Calculated properties

At the r2SCAN+SOC level, ordered Ga0.75Al0.25P0.5As0.5 [R3m] shows a volume of 21.5 Å³ per atom. According to DD-RSH-CAM+SOC, Li6YLuAs4 [C2/m] (biaxially strained by +3% in the (100) plane) has a calculated band gap of 0.58 eV. At the DFT (PBEsol) level, ordered Cs0.5K0.5HS [Pm] shows a static permittivity of 9.5. At the SevenNet-l3i5+D3(BJ) (machine-learned potential) level, Cs2PbBrI3 [Immm] (+1.6% biaxial strain in the (001) plane) shows an energy relative to the unstrained cell of 2.713 meV/atom and a mean in-plane stress, positive in tension of 0.524 GPa. According to r2SCAN meta-GGA, Ti6CdCu2 [Fmmm] (remark: doubtful: the cell and its end members may not have kept one structure) has an energy of mixing from Ti2Cd and Ti2Cu in the I4/mmm structure of 50.97 meV/atom. According to HISS, NiAg3In2 [P-3m1] has a calculated band gap of 0.00 eV. At the r2SCAN+SOC level, AgCu5 [R32] shows a density of states within about 0.2 eV of the Fermi level of 0.315 states/eV per atom. At the DFT (PBEsol) level, SrSnF6 [Fm-3m] shows a shear modulus (Hill average) of 18.78 GPa, a Young's modulus (Hill average) of 50.67 GPa, an elastic constant C11 of 140.2 GPa, an elastic constant C12 of 13.80 GPa and an elastic constant C44 of 5.66 GPa. According to r2SCAN meta-GGA, Li2AgBiI6 [R3] has a mean electron mass of 0.80 electron masses. At the r2SCAN meta-GGA level, InAl2PAs2 [Imm2] (at a pressure of 2 GPa) shows a lattice constant a of 4.033 Å, a lattice constant b of 12.05 Å, a lattice constant c of 5.702 Å, a density of 4.190 g/cm³, a mean distance to the nearest neighbour of 2.405 Å and a shortest distance from Al to its first shell of neighbours of 2.344 Å. At the r2SCAN meta-GGA level, CdPb2S3 [Immm] (+1.6% (001) biaxial strain, out-of-plane dimension fixed) shows a lowest optical phonon at the zone centre (negative if imaginary) of -65.93 cm⁻¹, a mean electronic relative permittivity of 11.27 and a long-wavelength refractive index (mean over directions) of 3.358. At the DFT (PBEsol) level, AlB2-type ZrB2 (biaxially strained by +0.5% in the (10-10) plane) shows a calculated band gap of 0.00 eV.